First-principles data

compound	symmetry	case	method	remark	result
SnSSe	P2, no. 3	-	r2SCAN	doubtful: it includes the strain energy of another functional's geometry	formation energy from the elements -0.39 eV/atom
Ni4Y2MgSi3	P-4m2, no. 115	-	SevenNet-l3i5 (machine-learned potential)	-	mean atomic volume 15.5 Å3/atom
trinickel silicide	Fm-3m, no. 225	-	r²SCAN+rVV10	-	DOS within ~0.2 eV of E_F 0.636 states/eV per atom; Fermi-surface average of v_F 4.744 10⁵ m/s
Pb7Sn7Si2	P3m1, no. 156	-	r2SCAN	-	mean atomic volume 35.9 Å3/atom
MnPd2Pt9	P4/mmm	-	PBEsol	without LO-TO splitting	highest phonon wavenumber at q = 0 (without LO–TO splitting) 218 cm^-1
TiMgN2	I-42d, no. 122	-	LDA	-	formation energy from the elements -1.52 eV/atom
Fe3MnSi4	R3	-	rMS-RPBEl	-	DOS within ~0.2 eV of E_F 0.736 states/eV per atom; spin polarization near the Fermi level -1.13 %; largest on-site spin moment 2.009 μB
Ga4InN2As3	R3m, no. 160	-	LDA	-	computed band gap 0.00 eV
InCuCa2O3S	P4/nmm, no. 129	-	M06-SX	-	computed band gap 2.32 eV
NbZr2HfTe8	P2/m, no. 10	-	HSE06+D3(BJ)	-	mean atomic volume 26.5 Å3/atom
GaPtMg	P63/mmc, no. 194	-	SCAN+rVV10	-	reflectance at 589 nm 74.35 %; real part of the complex refractive index at 589 nm 1.384; extinction coefficient at 589 nm 3.987; real part of the complex refractive index at 193 nm 1.317; extinction coefficient at 193 nm 1.618
Ca2Au3As4	P4mm	-	LAK	-	DOS within ~0.2 eV of E_F 0.406 states/eV per atom
WSi3C4	R3m, no. 160	-	SevenNet-l3i5 (machine-learned potential)	without LO-TO splitting	highest phonon wavenumber at q = 0 (without LO–TO splitting) 832 cm^-1
Hf3Mn2Pd	P4/mmm	-	LAK	doubtful: the average over energy may be far from the value at the Fermi level itself, and can even change the other way	DOS within ~0.2 eV of E_F 0.343 states/eV per atom
PtSnZrS6	P3m1, no. 156	+1% biaxial strain in the (0001) plane, other dimensions held	MVS	-	directional harmonic mean hole mass ⟨1/m_h*⟩⁻¹ 1.982 mₑ
C2H7N3O2	P-1	-2.4% biaxial strain in the (010) plane	r2SCAN	-	directional harmonic mean hole mass ⟨1/m_h*⟩⁻¹ 3.248 mₑ
Al4AgNiCo2	Pmm2, no. 25	-	r2SCAN	doubtful	G_H 61.90 GPa; modulus of elasticity (Hill average) 163.8 GPa; ν (Hill average) 0.323; longitudinal sound velocity v_l (polycrystalline) 6.079 km s⁻¹; v_t (polycrystal) 3.109 km s⁻¹; Debye temperature derived from elastic moduli 444.2 K
TlBa2SbO6	P4/mmm, no. 123	-	MACE-MPA-0 (machine-learned potential)	-	mean atomic volume 15.8 Å3/atom
Pd4Co3Fe2	C2/m, no. 12	-	r2SCAN	-	DOS within ~0.2 eV of E_F 0.528 states/eV per atom; spin polarization near the Fermi level -60.72 %; largest on-site spin moment 3.308 μB
ZrAu3NaTe4	P-42m, no. 111	-1.2% biaxial strain in the (100) plane	HSE06	-	computed band gap 1.35 eV
Ga3Fe3Mn2	Pmmm, no. 47	-	OFR2	-	DOS within ~0.2 eV of E_F 0.576 states/eV per atom; spin polarization near the Fermi level -29.71 %; largest on-site spin moment 2.856 μB
Ti2PtNiSi2	R3m	+1.2% uniaxial strain along [11-20]	r2SCAN	-	median optical transition energy 2.957 eV; strain energy E_s 1.453 meV/atom; σ (uniaxial, tension positive) 2.670 GPa
Al3Co3MoTi	P-4m2, no. 115	-	r2SCAN	-	formation energy from the elements -0.21 eV/atom
Al6W2Ti	C222, no. 21	at 6 GPa	TM	-	DOS within ~0.2 eV of E_F 0.758 states/eV per atom